| compound | symmetry | case | functional | remark | calculated E_gap [eV] | measured |
|---|---|---|---|---|---|---|
| Ca₄Hf₃SnO₁₂ | P-1 | - | HSE06@PBE | - | 6.29 | - |
| PbSi3C3Sn | R3m | sheet, 2 layers | r²SCAN+rVV10 | - | 0.00 | - |
| InGaAl₆B₄As₁₂ | P1 | - | HSE06@PBE | - | 1.20 | - |
| ZrTaVSi6 | P2 | - | PW91 | - | 0.00 | - |
| PbBi | P4/mmm | (110) face, 5.0 Å thin film | GGA-PBE | - | 0.00 | - |
| YAl2N3 | P21/m | (100) surface, 16.7 Å film | AM05 | doubtful: the gap is so narrow that the bands may be crossed or inverted | 0.05 | - |
| CdMgSSe | R3m | - | HSE06@PBE | - | 2.24 | - |
| BiSbTe₃ | P2/m | - | HSE06 hybrid DFT | - | 0.33 | - |
| WMoSeTe₃ | P2₁/m | - | optB88-vdW | - | 0.77 | - |
| GeSiO4 | C2 | (001) surface, 6.3 Å film | PBE+D3(BJ) | - | 2.87 | - |
| wurtzite cadmium(II) selenide | P6₃mc | (10-10) face, 7.5 Å thin film | PBE+D4 | - | 1.40 | bulk CdSe (wurtzite, P63mc): band gap = 1.73 eV |
| Sn2S3Se | R-3m | - | HSE06 hybrid DFT | - | 1.44 | - |